baddeleyite-type hafnium oxide, P-for-O substitution, 4-fold Hf-coordinated O site, mean distance 2.20 Å, total magnetic moment 0 μB for q = +5 and 1 μB for q = +4, metastable configuration for q = +5 by DFT-r2SCAN (remark: it has rearranged away from the named sites; one charge is never the lowest (negative U); an unsure charge correction; this method missed its lab check) -> (4+/5+) charge transition level above the VBM 1.29 eV, (4+/5+) charge transition level below the CBM 3.30 eV
ordered Hf₀.₅Zr₀.₅O₂ in P1̄, #2, Cr-for-Hf substitution, ordered alloy by DFT-HSE06 (remark: less sure for a partly filled d or f shell; the host's gap may be too narrow; this method missed its lab check) -> (+/2+) charge transition level above the VBM 0.40 eV, (+/2+) charge transition level below the CBM 5.05 eV, (0/+) charge transition level above the VBM 0.86 eV, (0/+) charge transition level below the CBM 4.59 eV, (-/0) charge transition level above the VBM 1.52 eV, (-/0) charge transition level below the CBM 3.93 eV
rock salt magnesium oxide, Er-for-Mg substitution by DD-RSH-CAM (remark: the host's gap may be too wide; this method missed its lab check; 4f levels left out) -> (0/+) charge transition level above the VBM 8.45 eV, (0/+) charge transition level below the CBM 0.07 eV
zinc blende boron nitride, W-for-B substitution by r²SCAN with HSE06 band edges (remark: spin-orbit coupling matters here, and is left out; less sure for a partly filled d or f shell; an unsure finite-size correction; the host's gap may be too narrow) -> (+/2+) charge transition level above the VBM 1.39 eV, (+/2+) charge transition level below the CBM 4.40 eV
O_i in a-In-Ga-Zn-O (In:Ga:Zn = 2:3:1), at a site where it rests at charge 0 as a peroxide ion, with O bonded to Ga at 1.95 Å, In at 2.11 Å, and O bonded to Ga at 2.09 Å, In at 2.17 Å, In at 2.27 Å by DFT-r2SCAN (remark: a learned potential made the glass; not checked against measurements, and a related check on crystals missed; one site in one model) -> (2-/0) charge transition level above the VBM 0.61 eV
diamond cubic silicon, Se on a lattice site, μ_tot(q = +1) = 1 μB, μ_tot(q = 0) = 0 μB by DD-r²SCAN -> (0/+) charge transition level above the VBM 0.86 eV, (0/+) charge transition level below the CBM 0.29 eV; vs observed: Si (Fd-3m): defect level below the conduction band = 306.63 meV, or 0.30663 eV (for Se, neutral substitutional donor, ground state 1s(A1), photothermal ionisation spectroscopy), defect level below the conduction band = 0.3 eV (for Se, donor, neutral substitutional Se (B-center), DLTS)
tetragonal BaTiO3 in P4mm, Co on Ti's site by DD-RSH-CAM (remark: the perfect host is probably unstable at 0 K; less sure for a partly filled d or f shell; a charge may not be stable; the carriers may be the host's own; this method missed its lab check) -> (2+/3+) charge transition level above the VBM 0.81 eV, (2+/3+) charge transition level below the CBM 3.54 eV
substitutional Ni on the Te site in freestanding 2H-MoTe₂ monolayer by r²SCAN+rVV10 + SOC (remark: such values missed their lab check) -> (2-/-) charge transition level above the VBM 1.52 eV, (2-/-) charge transition level below the CBM -0.48 eV, vacuum-aligned ε(-1/-2) -3.42 eV
Pt-site Ru in free-standing 1T-PtSe₂ single layer by rev-vdW-DF2 (remark: such values missed their lab check) -> (2-/-) charge transition level above the VBM 1.77 eV, (2-/-) charge transition level below the CBM -0.46 eV, vacuum-aligned ε(-1/-2) -4.10 eV
wurtzite indium nitride in P6₃mc, #186, Zn at an interstitial site by r²SCAN with HSE06 band edges + a hydrogenic model with r²SCAN's band mass (remark: an unsure finite-size correction; a lower state may be missing; this method missed its lab check) -> (+/2+) charge transition level above the VBM 0.66 eV, (+/2+) charge transition level below the CBM 0.02 eV, (0/+) charge transition level above the VBM 0.67 eV, (0/+) charge transition level below the CBM 0.01 eV
4H-silicon carbide, Si antisite on the C site, most stable geometry for each charge state by DD-r²SCAN (remark: not checked against measurements) -> (0/+) charge transition level above the VBM 0.52 eV, pressure derivative of the (+1/0) level position above the valence-band maximum 6 meV/GPa, ∂(E_CBM − ε(+1/0))/∂P -3 meV/GPa
wurtzite gallium nitride in P6₃mc, #186, Ag-for-Ga substitution, spin magnetic moments of 1 and 0 μB in charge states -1 and -2, respectively, metastable in charge state -1 by HISS (remark: this method missed its lab check) -> (2-/-) charge transition level above the VBM 2.12 eV, (2-/-) charge transition level below the CBM 1.93 eV